Simulation summary

At the r2SCAN meta-GGA level, Ca2SnSbO6 (P21/m) shows a ρλ figure of merit along the worst transport axis of 143 ×10⁻¹⁶ Ω m². According to r2SCAN meta-GGA, Y3AgO6 (P-1) has a hole effective mass at 2° from the b axis of 0.73 m_0, a m_h at 4° to [100] of 8.6 m_0 and a hole effective mass at 3° from the normal to the ab plane of 27 m_0. According to r2SCAN meta-GGA, Sr2LaAl2O7 (I4/mmm) has a bare intraband plasma frequency ħω_p of 1.39 eV, a lowest principal unscreened plasma frequency of 0.97 eV, a lowest plasmon energy of 1.19 eV, an extent of the optically clear region above the plasmon energy of 0.40 eV, a solar absorptivity of the opaque material of 82 % and a VLT (10 nm film) of 95 %. At the r²SCAN+rVV10 level, aluminium selenide (P21/c) shows an Al 3p orbital occupancy per atom of 1.7, a Se 4p orbital occupancy per atom of 4.6 and an occupied Se 4p band centre relative to the VBM of -2.36 eV. At the r2SCAN meta-GGA level, Nb6CrGa (Pm-3) shows a d_NN(Nb–Nb) of 2.53 angstrom, a nearest-neighbour bond length d(Nb–Cr) of 2.87 angstrom and a nearest-neighbour bond length d(Nb–Ga) of 2.90 angstrom. According to r²SCAN shifted to the HSE06 gap, tetragonal zinc phosphide has a calculated absorption onset relative to the band gap of 0.87 eV, a threshold energy for direct absorption of 10 per micrometer of 2.57 eV, an α_direct at λ = 589 nm of 1.2 per μm and a theoretical maximum power conversion efficiency of a 0.5 μm thick solar cell from direct absorption of 12.3 %. At the r²SCAN shifted to the HSE06 gap level, KAg3Se2 (C2/m) shows a calculated absorption onset relative to the band gap of 0.14 eV, a threshold energy for direct absorption of 10 per micrometer of 1.97 eV, an α_direct at λ = 589 nm of 12 per μm and a theoretical maximum power conversion efficiency of a 0.5 μm thick solar cell from direct absorption of 21.9 %. At the r2SCAN meta-GGA level, Rb2HgB9Se9 (P-1) shows an elastic stiffness constant C24 of 3.7 GPa, an elastic stiffness constant C25 of -3.0 GPa, an elastic stiffness constant C26 of -2.4 GPa, an elastic stiffness constant C34 of 7.0 GPa, an elastic stiffness constant C35 of -6.1 GPa and an elastic stiffness constant C36 of -3.8 GPa. At the r2SCAN meta-GGA level, V5CoIr4 (P4/mmm) shows a reflectance at a wavelength of 450 nm of 62 %, a reflectance at a wavelength of 550 nm of 59 %, a reflectance at a wavelength of 633 nm of 58 % and a reflectance at a wavelength of 650 nm of 58 %. At the r2SCAN meta-GGA level, TiMn2Ga4 (I4/mmm) shows an average atomic basin volume of titanium from Bader analysis of 12.1 Å3, an average atomic basin volume of manganese from Bader analysis of 12.3 Å3 and an average atomic basin volume of gallium from Bader analysis of 16.5 Å3. At the r2SCAN meta-GGA level, V12Si3P (Pmmm) shows an average net Bader charge per V atom of 0.51 e, an average net Bader charge per Si atom of -1.48 e and an average net Bader charge per P atom of -1.67 e. At the HSE06 hybrid DFT level, NaBaClF2 (P4mm) shows a calculated VBM–CBM gap of 7.0 eV. At the r2SCAN meta-GGA level, ZrCoP (P63/mmc) shows a Zr 4d orbital occupancy per atom of 3.1, a mean energy of the filled zirconium 4d states measured from the Fermi level of -2.70 eV, a Co 3d orbital occupancy per atom of 8.0, a mean energy of the filled cobalt 3d states measured from the Fermi level of -1.91 eV, a P 3p orbital occupancy per atom of 3.8 and a mean energy of the filled phosphorus 3p states measured from the Fermi level of -4.63 eV. According to r2SCAN meta-GGA, Nb4PdIn (Cmmm) has a calculated VBM–CBM gap of 0.0 eV. At the r²SCAN+rVV10 level, C20H20N2O8 (P-1) shows a V/N of 9 A^3/atom. At the r2SCAN meta-GGA level, Ta14NbMo (Cmmm) shows an absolute value of the nuclear quadrupole coupling constant of molybdenum of 0.618 MHz and a maximum molybdenum nuclear quadrupole resonance (NQR) frequency of 0.169 MHz.